Simulation summary

amorphous Ga-Zn oxide (Ga:Zn = 2:1), O atom (bonded to 2 Ga and 1 Zn; 3.63 Å from the defect) at an O vacancy holding one H (charge -1; as H on metal; the missing O was bonded to 3 Ga; nearest metals Ga at 1.7 Å, Ga at 1.8 Å, Ga at 2.2 Å, Zn at 2.9 Å and Ga at 3.1 Å) / HSE06 on r²SCAN geometries (remark: such values missed their lab check; a learned potential made the glass; metals trap two of the electrons) / ¹⁷O NMR quadrupolar coupling parameter C_Q 5.30 MHz
rutile TiO2 (space group P42/mnm), Mn on Ti's site, net spin 3 μB at charge 0 and 4 μB at charge -1 / HSE06 (remark: depends on the cell's size; the host also self-traps holes; such energies were too low in their lab check) / Eem for hole capture at q = -1 (vertical, if radiative) 0.48 eV / vertical absorption energy for exciting a valence band electron to the defect at charge 0 2.72 eV
Pt (space group Fm-3m), (311) surface, 15.4 Å slab, relaxed in the 1×1 cell, cut between atomic planes 1.19 Å apart, for the Pt atom 0.85 Å below the outermost atom / r2SCAN (remark: a lower, probably false magnetic state was set aside) / vertical shift from the bulk lattice site (positive towards the vacuum) 0.16 Å / displacement parallel to the surface from the ideal bulk site 0.20 Å / QTAIM atomic charge 0.00 e / nearest-neighbour Pt-Pt distance 2.658 Å
gaseous MoO2(acac), name: (acetylacetonato)dioxomolybdenum / binary-encounter-Bethe (BEB) theory on G0W0 levels//ωB97X-D3(BJ) (remark: not checked against measurements) / maximum total EI cross section 22.9 Å² / energy of the electron-impact ionisation cross-section maximum 84 eV
adsorbate-free Ta (110) facet, Cl atom (bonded to 4 Ta of the surface) of reacted WCl5 (split into ClW (on Ta) and 4 × Cl (on Ta)), surface coverage 0.81 nm⁻² / RPBE ΔSCF on r²SCAN+rVV10 geometries (remark: its lab check passed, but had no case like this; other products may be lower) / Cl 2p3/2 binding energy (referenced to the Fermi level, calibrated to one measured line) 199.91 eV
hydroxyl-terminated wurtzite ZnO(0001) with bridging OH at a surface density of 5.6 nm⁻², surface O atom (bonded to Zn, and to C of the adsorbate; accepting an H bond from O; 0.7 Å above the adsorbate-free surface's top heavy atom) beside reacted HCOOH (split into OH (on Zn) and CHO (on O and Zn)), surface coverage 0.92 nm⁻² / r²SCAN+rVV10 (remark: the slab has an unscreened polarization field; other products may be lower) / oxygen–zinc bond length 2.04 Å / interatomic distance of the O-C bond (substrate to adsorbate) 1.27 Å / length of the hydrogen bond accepted from oxygen, measured between H and the acceptor 1.87 Å
Br-doped ZnSe (F-43m, 3.4×10²⁰ cm⁻³, 1.56% of Se sites substituted), periodically repeated neutral dopants, lattice constants fixed at the undoped r2SCAN values, no SOC / TASK on r²SCAN geometries (remark: not checked against measurements) / height of the Fermi level above the conduction band bottom 0.758 eV
GaN(0001) with a full mixed monolayer on the first-layer Ga atoms (75% OH, 25% H2O), band of the Ga-O stretch of OH2 bonded to Ga (mixed with the torsion of OH bonded to Ga; 4 modes per cell), 1.0 nm² supercell / r²SCAN+rVV10 (remark: the slab has an unscreened polarization field) / mean bond length ⟨r⟩ of the stretching bonds 1.946 Å / Cartesian interatomic force constant along the bond 7.8 eV/Å² / relative contribution of the named vibration to the band 62 %